Simulation summary

| Crystal | Case | Theory | Remark | Ground-state Bader charge of Si [e] | Atoms-in-molecules (AIM) charge on Si with the core vacancy present and its charge counted [e] | Adsorbate Bader electron gain in the core-hole state (overstates charge transfer) |
|---|---|---|---|---|---|---|
| amorphous SiO2 with 4.1 OH groups/nm² | Si atom (in C6H15O3Si; bonded to 3 O, and to O of the surface) of the adsorbed product of the step O-H* + Si(OEt)4 → O-Si(OEt)3* + EtOH, surface coverage 0.69 nm⁻² | r2SCAN on r2SCAN+rVV10 geometries | one small patch, and a learned potential made the glass; the surface is metastable, as it has a lower form; the product may have lower forms | 3.21 | 3.44 | 0.20 |